Simulation summary

PBEsol predicts that the (010) surface of MgCdZnO3 in Cm (5.0 Å film) has an ionization potential (IP) of 5.5 eV.
HSE06@PBE gives the (311) face of antifluorite Li₂Te (11.8 Å slab) an ionization potential (IP) of 5.1 eV.
PBE gives the (11-20) face of ordered Sc₀.₅In₀.₅N in R-3m (6.6 Å slab) an ionization potential (IP) of 4.4 eV.
r2SCAN+D4 gives an atomically thin sheet of ordered GaSe₀.₅S₀.₅ in P3m1 (layer count 1) (remark: doubtful) an ionization potential (IP) of 6.5 eV.
PBE predicts that the (100) surface of Ga2S2Se in Imm2 (5.6 Å film) has an ionization potential (IP) of 5.9 eV.
PBE+D3(BJ) gives a sheet of Sn3S4Se2 in Cm (1 layer) (remark: doubtful) an ionization potential (IP) of 6.1 eV.
PBEsol gives the (010) face of Cd₂ZnSeTe₂ in Imm2 (4.3 Å slab) an ionization potential (IP) of 5.2 eV.
LDA gives a film, in (11-20) orientation, of GeTe (with a thickness of about 13 Å) an ionization potential (IP) of 5.1 eV.
LDA predicts that a film, in (110) orientation, of CdSe (with a thickness of about 13 Å) has an ionization potential (IP) of 5.9 eV.
PBEsol gives the (001) face of CsGaS₂-mC16 (11.0 Å slab) an ionization potential (IP) of 5.0 eV.
HSE06@PBE gives the (11-20) face of ordered Mg₀.₅Zn₀.₅O in P3m1 (6.6 Å slab) an ionization potential (IP) of 7.3 eV.
r2SCAN+D3(BJ) predicts that the (001) face of alpha-cristobalite-like CO₂ (8.5 Å slab) has an ionization potential (IP) of 9.4 eV.
PBEsol gives the (010) face of CaSc₂ZrO₆ in P2₁/c (10.3 Å slab) an ionization potential (IP) of 6.5 eV.
PBEsol predicts that the (11-20) face of SnPb₂SeTe₂ in P-3m1 (8.9 Å slab) has an ionization potential (IP) of 4.6 eV.
PBE gives the (010) face of CuTe₂Br in P2₁/c (4.8 Å slab) an ionization potential (IP) of 5.4 eV.
PBEsol gives the Va_Te⁰ defect (next to 3 Bi and 3 Sn) in a sheet of SnBiSbTe₄ (supercell of 28 atoms) (remark: doubtful) an ionization potential (IP) of 4.5 eV.